First-principles data

[MACE-MPA-0 (machine-learned potential)] LiZrCoSi (space group P4/nmm): total-energy difference E − E(ordered F4̄3m) = 200.4 meV per atom
[DFT-r2SCAN] tetragonal CaH₆IrNa (space group P4₂/mmc, #131): total-energy difference E − E(ordered F4̄3m) = 6.565 meV per atom